formula, space group, case, method, result
LaRuF7, "P2_1/c, monoclinic", no spin, r2SCAN+rVV10, mean atomic volume 12.9 A^3/atom
Zn3CoO4, P3m1, "double counting: following, kelvin: 600", "r2SCAN+DMFT at 600 K, paramagnetic", gap in the paramagnetic DMFT spectral function 2.6 eV; maximum single-axis long-lived local moment of the paramagnetic phase from DMFT 2.85 Bohr magnetons; largest DMFT instantaneous on-site magnetic moment (z component) 2.87 Bohr magnetons